Formula	Symmetry	System	experimental value	Functional	Remark	Result
A-type Y2O3(11-20) slab	-	7.3 Å thin film	bulk Y2O3 (Ia-3): band gap = 5.6 eV (approximate)	HSE06@PBE	-	computed direct gap Eg,dir 4.339 eV
SnSO	Pna21	-	-	MACE-MPA-0+D3(BJ) (machine-learned potential)	doubtful: it relaxed to a cell whose proportions differ from the given one's by over 8%	volume 16.1 Å^3/atom